Within LDA, a neutral Pd vacancy (site 2 of 3) in Mg4NbPd5 (P4/mmm) (40-atom cell, from the pure elements) (remark: doubtful: it includes the strain energy of another functional's geometry) is found to have a defect formation enthalpy ΔH<sub>f</sub> of 2.56 eV.